Relaxed structures from a DFT study of Sc on Al's site at the threading edge (a-type) dislocation in AlN (P63mc)

They can include metastable forms and reference structures, such as a clean host or a free molecule. Learned potentials proposed many of the starting structures, and made any amorphous part.

The defect in the dipole's cell (Al339N340Sc), relaxed in r2SCAN:
680
Lattice="26.4386 0 -0.0002 1.6211 26.9622 -0.0001 0 0 9.9566" pbc="T T T"
Al 18.092 19.36 0.007
Al 16.905 22.145 0
Al 19.997 22.044 0.06
N 8.99 9.064 1.822
N 22.214 16.202 1.841
N 23.548 19.013 1.83
N 20.927 19.079 1.818
N 18.9 0.201 1.902
N 22.17 0.16 1.9
N 25.475 0.261 1.898
N 2.359 0.421 1.897
N 15.58 0.378 1.901
N 5.68 0.592 1.899
N 12.263 0.571 1.901
N 8.972 0.666 1.901
N 20.556 2.827 1.895
N 23.791 2.832 1.895
N 0.627 2.933 1.896
N 17.309 2.91 1.898
N 3.943 3.099 1.898
N 14.007 3.087 1.9
N 7.303 3.305 1.901
N 10.654 3.303 1.902
N 18.999 5.525 1.893
N 22.179 5.481 1.891
N 25.368 5.519 1.892
N 2.155 5.642 1.897
N 15.793 5.648 1.899
N 5.45 5.858 1.905
N 12.51 5.868 1.907
N 8.986 6.251 1.933
N 20.658 8.19 1.883
N 23.724 8.18 1.882
N 17.616 8.294 1.885
N 26.779 8.269 1.882
N 3.341 8.457 1.879
N 14.632 8.482 1.882
N 6.218 8.745 1.857
N 11.763 8.761 1.858
N 22.198 10.878 1.873
N 25.186 10.928 1.873
N 19.217 10.962 1.877
N 1.693 11.115 1.876
N 16.282 11.16 1.88
N 4.597 11.367 1.871
N 13.381 11.393 1.874
N 7.492 11.62 1.858
N 10.486 11.628 1.859
N 20.728 13.608 1.865
N 23.683 13.577 1.861
N 17.822 13.838 1.879
N 26.601 13.771 1.87
N 3.068 14.02 1.874
N 14.911 14.06 1.879
N 5.994 14.235 1.87
N 8.989 14.313 1.87
N 11.983 14.252 1.873
N 25.09 16.402 1.858
N 19.346 16.495 1.876
N 1.537 16.679 1.872
N 16.442 16.734 1.882
N 4.479 16.877 1.875
N 13.495 16.906 1.88
N 7.476 16.984 1.876
N 10.497 16.992 1.878
N 26.351 19.328 1.867
N 18.067 19.389 1.886
N 2.871 19.51 1.876
N 5.907 19.63 1.88
N 15.089 19.553 1.886
N 8.979 19.679 1.883
N 12.05 19.653 1.884
N 20.175 21.919 1.88
N 24.141 21.867 1.863
N 27.384 22.046 1.893
N 16.929 22.126 1.9
N 4.175 22.21 1.889
N 7.374 22.31 1.89
N 10.553 22.331 1.891
N 13.73 22.269 1.895
N 22.147 24.423 1.91
N 18.768 24.638 1.902
N 25.518 24.554 1.901
N 2.407 24.719 1.895
N 15.46 24.828 1.9
N 5.701 24.878 1.894
N 8.959 24.968 1.895
N 12.199 24.952 1.897
Sc 22.288 20.737 2.29
Al 25.814 21.071 2.449
Al 18.92 2.014 2.475
Al 22.172 1.971 2.475
Al 25.448 2.057 2.476
Al 2.316 2.213 2.476
Al 15.625 2.18 2.477
Al 5.651 2.395 2.477
Al 12.298 2.379 2.477
Al 8.977 2.481 2.477
Al 20.58 4.627 2.477
Al 23.78 4.631 2.477
Al 0.567 4.725 2.478
Al 17.371 4.712 2.478
Al 3.84 4.886 2.481
Al 14.111 4.881 2.481
Al 7.198 5.095 2.501
Al 10.757 5.098 2.499
Al 19.104 7.322 2.481
Al 22.188 7.277 2.479
Al 25.28 7.314 2.48
Al 1.911 7.433 2.482
Al 16.052 7.443 2.484
Al 4.909 7.623 2.485
Al 13.067 7.635 2.486
Al 7.737 7.93 2.491
Al 10.248 7.939 2.493
Al 20.685 9.98 2.479
Al 23.706 9.969 2.477
Al 17.692 10.09 2.481
Al 26.713 10.062 2.478
Al 3.229 10.255 2.477
Al 14.751 10.283 2.479
Al 6.129 10.521 2.474
Al 11.854 10.537 2.475
Al 8.991 10.763 2.473
Al 19.218 12.746 2.478
Al 22.199 12.655 2.474
Al 25.19 12.709 2.474
Al 1.685 12.909 2.474
Al 16.3 12.959 2.479
Al 4.594 13.155 2.474
Al 13.389 13.181 2.478
Al 7.509 13.371 2.478
Al 10.472 13.379 2.478
Al 23.7 15.337 2.468
Al 20.713 15.373 2.473
Al 17.828 15.633 2.48
Al 26.607 15.558 2.47
Al 3.065 15.814 2.473
Al 14.918 15.853 2.479
Al 6.003 16.009 2.477
Al 11.974 16.026 2.48
Al 8.988 16.083 2.478
Al 22.218 17.932 2.451
Al 25.025 18.184 2.454
Al 19.436 18.289 2.478
Al 1.447 18.474 2.47
Al 16.527 18.528 2.482
Al 4.42 18.662 2.474
Al 13.541 18.69 2.48
Al 7.454 18.764 2.476
Al 10.507 18.773 2.478
Al 18.492 21.146 2.457
Al 2.612 21.282 2.466
Al 15.281 21.333 2.474
Al 5.801 21.411 2.471
Al 12.121 21.437 2.475
Al 8.967 21.464 2.474
Al 23.899 23.627 2.462
Al 20.399 23.694 2.463
Al 27.23 23.826 2.467
Al 17.062 23.916 2.474
Al 4.091 23.994 2.471
Al 7.347 24.098 2.473
Al 10.572 24.122 2.475
Al 13.797 24.06 2.476
Al 22.152 26.266 2.472
Al 25.468 26.348 2.474
Al 18.825 26.44 2.473
Al 2.353 26.508 2.473
Al 15.504 26.628 2.475
Al 5.671 26.671 2.473
Al 8.958 26.768 2.474
Al 12.219 26.754 2.475
N 7.707 7.841 4.344
N 10.28 7.846 4.345
N 8.992 10.732 4.33
N 20.697 15.347 4.349
N 23.709 15.309 4.341
N 22.208 17.877 4.315
N 25.033 18.148 4.329
N 18.917 2.035 4.387
N 22.172 1.988 4.386
N 25.447 2.078 4.385
N 2.317 2.241 4.386
N 15.622 2.205 4.388
N 5.656 2.422 4.391
N 12.294 2.404 4.392
N 8.977 2.504 4.392
N 20.581 4.638 4.381
N 23.779 4.644 4.381
N 0.564 4.742 4.382
N 17.374 4.725 4.384
N 3.836 4.908 4.387
N 14.116 4.899 4.388
N 7.217 5.129 4.395
N 10.744 5.128 4.395
N 19.108 7.319 4.373
N 22.188 7.277 4.372
N 25.275 7.313 4.371
N 1.897 7.425 4.369
N 16.067 7.432 4.372
N 4.879 7.599 4.364
N 13.1 7.608 4.365
N 20.682 9.97 4.367
N 23.708 9.96 4.365
N 26.719 10.048 4.365
N 17.686 10.074 4.369
N 3.235 10.234 4.365
N 14.748 10.263 4.369
N 6.134 10.492 4.355
N 11.851 10.508 4.356
N 22.197 12.64 4.358
N 19.204 12.727 4.363
N 25.203 12.69 4.357
N 1.702 12.887 4.362
N 16.29 12.942 4.37
N 4.61 13.133 4.362
N 13.378 13.16 4.366
N 7.518 13.351 4.353
N 10.466 13.359 4.354
N 26.621 15.535 4.355
N 17.827 15.625 4.37
N 3.078 15.793 4.363
N 14.912 15.836 4.371
N 6.013 15.995 4.362
N 11.969 16.012 4.366
N 8.99 16.072 4.363
N 19.466 18.306 4.371
N 1.445 18.455 4.362
N 16.541 18.518 4.376
N 4.42 18.654 4.369
N 13.546 18.683 4.375
N 7.455 18.761 4.37
N 10.508 18.769 4.372
N 25.779 21.066 4.394
N 18.482 21.164 4.38
N 2.596 21.29 4.382
N 15.288 21.339 4.386
N 5.796 21.421 4.379
N 12.125 21.444 4.382
N 8.967 21.472 4.379
N 23.843 23.628 4.396
N 20.396 23.727 4.384
N 27.218 23.849 4.385
N 17.063 23.939 4.393
N 4.089 24.017 4.384
N 7.349 24.118 4.383
N 10.574 24.138 4.384
N 13.799 24.077 4.387
N 22.145 26.287 4.393
N 25.459 26.361 4.391
N 2.352 26.536 4.386
N 18.821 26.471 4.387
N 5.675 26.699 4.387
N 15.501 26.654 4.39
N 8.961 26.79 4.387
N 12.218 26.775 4.388
N 22.474 20.612 4.473
Al 5.436 5.867 4.941
Al 12.523 5.876 4.941
Al 8.985 6.308 4.862
Al 8.991 9.005 4.943
Al 23.521 18.98 4.938
Al 18.897 0.232 4.964
Al 22.172 0.183 4.963
Al 25.473 0.282 4.963
Al 2.359 0.449 4.963
Al 15.574 0.411 4.965
Al 5.681 0.617 4.962
Al 12.258 0.596 4.963
Al 8.971 0.686 4.962
Al 20.557 2.847 4.963
Al 17.308 2.935 4.963
Al 23.794 2.853 4.963
Al 0.626 2.956 4.962
Al 3.941 3.125 4.96
Al 14.006 3.113 4.961
Al 7.303 3.332 4.955
Al 10.652 3.329 4.955
Al 19.004 5.535 4.962
Al 22.181 5.492 4.963
Al 25.365 5.531 4.961
Al 2.145 5.654 4.957
Al 15.803 5.658 4.958
Al 20.66 8.188 4.966
Al 23.724 8.179 4.965
Al 17.62 8.287 4.967
Al 26.777 8.265 4.965
Al 3.334 8.443 4.965
Al 14.639 8.466 4.966
Al 6.221 8.711 4.957
Al 11.759 8.725 4.957
Al 19.211 10.95 4.968
Al 22.198 10.869 4.966
Al 25.193 10.918 4.965
Al 1.704 11.098 4.964
Al 16.275 11.142 4.967
Al 4.61 11.344 4.963
Al 13.37 11.369 4.965
Al 7.504 11.591 4.962
Al 10.475 11.599 4.963
Al 20.721 13.593 4.967
Al 23.69 13.562 4.964
Al 17.815 13.824 4.967
Al 26.614 13.753 4.962
Al 3.083 13.998 4.963
Al 14.898 14.038 4.968
Al 6.008 14.215 4.964
Al 11.971 14.231 4.967
Al 8.989 14.297 4.964
Al 22.215 16.181 4.953
Al 25.091 16.384 4.955
Al 19.364 16.494 4.965
Al 1.543 16.658 4.961
Al 16.441 16.715 4.972
Al 4.485 16.862 4.966
Al 13.49 16.888 4.971
Al 7.479 16.973 4.967
Al 10.494 16.981 4.969
Al 21.037 19.103 5.009
Al 26.318 19.296 4.962
Al 18.099 19.373 4.981
Al 2.854 19.498 4.967
Al 15.101 19.541 4.976
Al 5.901 19.627 4.968
Al 12.053 19.648 4.971
Al 8.978 19.678 4.969
Al 23.99 21.802 4.973
Al 16.912 22.145 4.977
Al 27.352 22.054 4.96
Al 4.165 22.222 4.965
Al 7.37 22.321 4.966
Al 10.552 22.34 4.967
Al 13.729 22.278 4.97
Al 22.146 24.461 4.966
Al 25.499 24.549 4.964
Al 2.401 24.741 4.964
Al 18.751 24.686 4.976
Al 5.7 24.9 4.964
Al 15.453 24.854 4.969
Al 8.958 24.986 4.965
Al 12.197 24.97 4.966
Al 20.01 22.044 5.081
N 6.218 8.745 6.835
N 11.763 8.762 6.836
N 8.99 9.064 6.8
N 4.598 11.366 6.849
N 7.492 11.62 6.836
N 10.486 11.628 6.837
N 20.729 13.611 6.844
N 23.684 13.575 6.839
N 26.602 13.768 6.848
N 5.995 14.235 6.849
N 8.989 14.313 6.848
N 22.219 16.195 6.809
N 25.093 16.395 6.834
N 23.58 18.995 6.808
N 26.359 19.318 6.842
N 18.898 0.206 6.88
N 22.167 0.157 6.878
N 25.468 0.251 6.876
N 2.357 0.419 6.875
N 15.576 0.386 6.878
N 5.68 0.592 6.877
N 12.261 0.573 6.879
N 8.972 0.666 6.879
N 20.556 2.828 6.874
N 23.791 2.831 6.874
N 0.625 2.93 6.875
N 17.308 2.913 6.877
N 3.942 3.098 6.876
N 14.006 3.09 6.878
N 7.303 3.305 6.88
N 10.653 3.304 6.88
N 18.999 5.525 6.872
N 22.179 5.481 6.869
N 25.368 5.518 6.871
N 2.155 5.641 6.875
N 15.792 5.649 6.877
N 5.449 5.857 6.884
N 12.509 5.869 6.885
N 8.985 6.251 6.911
N 20.658 8.19 6.861
N 23.724 8.18 6.861
N 17.617 8.295 6.863
N 26.779 8.268 6.86
N 3.341 8.456 6.858
N 14.633 8.483 6.86
N 22.198 10.878 6.852
N 25.186 10.927 6.851
N 19.218 10.964 6.855
N 1.694 11.113 6.854
N 16.284 11.163 6.859
N 13.381 11.394 6.852
N 17.828 13.848 6.857
N 3.068 14.019 6.852
N 14.913 14.061 6.857
N 11.984 14.252 6.851
N 19.368 16.525 6.852
N 1.539 16.677 6.851
N 16.447 16.738 6.86
N 4.48 16.877 6.853
N 13.498 16.905 6.859
N 7.477 16.984 6.854
N 10.498 16.992 6.856
N 21.005 19.193 6.875
N 18.075 19.401 6.859
N 2.874 19.51 6.853
N 5.908 19.63 6.858
N 15.093 19.553 6.865
N 8.98 19.679 6.861
N 12.051 19.652 6.863
N 24.021 21.791 6.893
N 20.073 21.972 6.88
N 27.37 22.042 6.865
N 16.907 22.131 6.878
N 4.172 22.209 6.867
N 7.373 22.309 6.868
N 10.552 22.331 6.869
N 13.725 22.27 6.872
N 22.13 24.431 6.887
N 25.493 24.521 6.879
N 2.401 24.714 6.873
N 18.756 24.661 6.884
N 15.456 24.833 6.878
N 5.7 24.877 6.872
N 8.958 24.968 6.874
N 12.198 24.953 6.876
Al 23.703 15.332 7.446
Al 26.61 15.553 7.448
Al 22.232 17.913 7.419
Al 25.051 18.164 7.442
Al 19.471 18.334 7.441
Al 1.456 18.471 7.45
Al 22.59 20.507 7.412
Al 25.822 21.051 7.425
Al 18.472 21.164 7.441
Al 2.609 21.281 7.442
Al 5.8 21.411 7.449
Al 23.846 23.603 7.444
Al 20.385 23.695 7.448
Al 27.221 23.821 7.446
Al 17.059 23.921 7.449
Al 4.089 23.993 7.449
Al 22.147 26.267 7.45
Al 25.458 26.331 7.449
Al 18.92 2.017 7.454
Al 22.172 1.969 7.453
Al 25.445 2.051 7.453
Al 2.315 2.211 7.454
Al 15.623 2.184 7.455
Al 5.651 2.394 7.455
Al 12.297 2.38 7.455
Al 8.976 2.482 7.455
Al 20.58 4.627 7.456
Al 23.78 4.63 7.455
Al 0.566 4.723 7.456
Al 17.371 4.713 7.457
Al 3.839 4.886 7.459
Al 14.111 4.882 7.459
Al 7.198 5.095 7.479
Al 10.757 5.098 7.478
Al 19.104 7.322 7.459
Al 22.188 7.277 7.457
Al 25.28 7.313 7.458
Al 1.91 7.431 7.461
Al 16.052 7.444 7.462
Al 4.909 7.623 7.463
Al 13.067 7.636 7.464
Al 7.738 7.93 7.47
Al 10.249 7.94 7.471
Al 20.685 9.981 7.457
Al 23.706 9.969 7.455
Al 17.693 10.092 7.459
Al 26.713 10.061 7.456
Al 3.229 10.254 7.456
Al 14.753 10.285 7.457
Al 6.129 10.521 7.452
Al 11.854 10.538 7.454
Al 8.991 10.763 7.451
Al 19.22 12.749 7.456
Al 22.199 12.655 7.452
Al 25.191 12.707 7.452
Al 1.687 12.908 7.452
Al 16.304 12.965 7.456
Al 4.595 13.155 7.453
Al 13.391 13.182 7.456
Al 7.509 13.371 7.456
Al 10.472 13.379 7.457
Al 20.717 15.377 7.45
Al 17.841 15.649 7.453
Al 3.067 15.812 7.452
Al 14.923 15.855 7.458
Al 6.004 16.009 7.455
Al 11.976 16.026 7.458
Al 8.989 16.083 7.457
Al 16.538 18.532 7.459
Al 4.422 18.662 7.453
Al 13.544 18.69 7.458
Al 7.455 18.764 7.454
Al 10.507 18.773 7.456
Al 15.273 21.335 7.452
Al 12.119 21.437 7.454
Al 8.966 21.464 7.452
Al 7.347 24.098 7.451
Al 10.571 24.122 7.453
Al 13.796 24.061 7.453
Al 2.35 26.504 7.451
Al 18.82 26.451 7.452
Al 15.502 26.632 7.453
Al 5.671 26.671 7.452
Al 8.958 26.768 7.452
Al 12.218 26.754 7.453
N 25.276 7.313 9.349
N 1.897 7.425 9.348
N 16.067 7.432 9.35
N 4.879 7.599 9.342
N 13.099 7.608 9.343
N 7.707 7.841 9.322
N 10.28 7.846 9.323
N 20.682 9.969 9.345
N 23.708 9.96 9.343
N 26.719 10.047 9.343
N 17.686 10.073 9.347
N 3.235 10.234 9.343
N 14.747 10.262 9.347
N 6.134 10.492 9.333
N 11.851 10.508 9.335
N 8.992 10.732 9.309
N 22.197 12.639 9.336
N 19.203 12.725 9.341
N 25.204 12.688 9.336
N 1.703 12.887 9.341
N 16.287 12.939 9.346
N 4.61 13.133 9.34
N 13.377 13.16 9.344
N 7.518 13.351 9.331
N 10.465 13.358 9.332
N 20.698 15.344 9.328
N 23.711 15.305 9.321
N 26.622 15.534 9.333
N 17.82 15.617 9.343
N 3.079 15.792 9.342
N 14.909 15.835 9.349
N 6.013 15.995 9.341
N 11.968 16.011 9.344
N 8.989 16.072 9.341
N 22.225 17.857 9.273
N 25.04 18.146 9.313
N 19.433 18.277 9.322
N 1.449 18.454 9.341
N 4.421 18.654 9.347
N 7.455 18.761 9.349
N 18.918 2.035 9.366
N 22.173 1.989 9.364
N 25.448 2.079 9.362
N 2.317 2.242 9.364
N 15.621 2.207 9.367
N 5.656 2.423 9.369
N 12.294 2.404 9.371
N 8.977 2.504 9.37
N 20.581 4.638 9.36
N 23.779 4.644 9.359
N 0.564 4.742 9.36
N 17.374 4.725 9.362
N 3.836 4.908 9.365
N 14.116 4.899 9.367
N 7.217 5.129 9.373
N 10.744 5.128 9.373
N 19.108 7.318 9.351
N 22.188 7.277 9.35
N 16.534 18.516 9.354
N 13.543 18.682 9.353
N 10.507 18.769 9.35
N 22.568 20.601 9.393
N 25.815 21.064 9.351
N 18.467 21.156 9.374
N 2.603 21.29 9.358
N 15.283 21.339 9.366
N 5.798 21.421 9.357
N 12.124 21.444 9.36
N 8.967 21.472 9.357
N 23.851 23.642 9.364
N 20.393 23.736 9.374
N 27.221 23.85 9.363
N 17.063 23.938 9.371
N 4.09 24.018 9.362
N 7.349 24.118 9.361
N 10.574 24.138 9.363
N 13.799 24.077 9.366
N 22.146 26.288 9.373
N 25.461 26.365 9.364
N 2.353 26.537 9.364
N 18.819 26.475 9.369
N 5.675 26.7 9.365
N 15.501 26.655 9.369
N 8.961 26.791 9.366
N 12.218 26.775 9.367
Al 8.985 6.308 9.84
Al 18.899 0.232 9.942
Al 22.174 0.185 9.94
Al 25.475 0.284 9.94
Al 15.573 0.413 9.944
Al 2.36 0.45 9.941
Al 5.681 0.617 9.94
Al 12.258 0.596 9.942
Al 8.971 0.686 9.94
Al 20.558 2.847 9.942
Al 17.308 2.935 9.941
Al 23.794 2.853 9.941
Al 0.627 2.957 9.94
Al 3.942 3.126 9.938
Al 14.006 3.113 9.939
Al 7.303 3.332 9.933
Al 10.652 3.329 9.933
Al 19.004 5.535 9.94
Al 22.181 5.492 9.941
Al 25.365 5.531 9.939
Al 2.146 5.654 9.935
Al 15.803 5.658 9.936
Al 5.436 5.867 9.919
Al 12.523 5.876 9.919
Al 20.66 8.188 9.944
Al 23.724 8.179 9.943
Al 17.62 8.287 9.945
Al 26.777 8.264 9.943
Al 3.334 8.443 9.943
Al 14.639 8.466 9.944
Al 6.221 8.711 9.935
Al 11.759 8.725 9.936
Al 8.991 9.005 9.921
Al 19.21 10.948 9.946
Al 22.198 10.868 9.945
Al 25.193 10.917 9.944
Al 1.704 11.097 9.943
Al 16.274 11.141 9.945
Al 4.61 11.344 9.941
Al 13.37 11.369 9.943
Al 7.504 11.591 9.94
Al 10.475 11.599 9.941
Al 20.72 13.59 9.945
Al 23.691 13.559 9.943
Al 17.811 13.819 9.944
Al 26.615 13.752 9.941
Al 3.084 13.998 9.941
Al 14.897 14.037 9.946
Al 6.008 14.215 9.943
Al 11.97 14.231 9.945
Al 8.989 14.297 9.943
Al 22.217 16.172 9.941
Al 25.093 16.381 9.938
Al 19.352 16.476 9.943
Al 1.544 16.657 9.941
Al 16.438 16.712 9.949
Al 4.485 16.861 9.944
Al 13.489 16.888 9.949
Al 7.478 16.973 9.945
Al 10.493 16.981 9.947
Al 21.001 19.013 9.942
Al 23.524 18.965 9.939
Al 26.325 19.298 9.944
Al 2.857 19.499 9.947
Al 5.902 19.627 9.947
Al 12.051 19.648 9.949
Al 8.977 19.678 9.947
Al 24.069 21.818 9.926
Al 27.366 22.056 9.944
Al 4.168 22.223 9.943
Al 7.371 22.321 9.944
Al 10.552 22.34 9.946
Al 13.727 22.279 9.949
Al 22.155 24.461 9.943
Al 25.505 24.558 9.941
Al 2.403 24.743 9.942
Al 18.749 24.69 9.948
Al 5.701 24.901 9.943
Al 15.453 24.854 9.946
Al 8.959 24.986 9.943
Al 12.196 24.97 9.944
Al 15.096 19.54 9.954
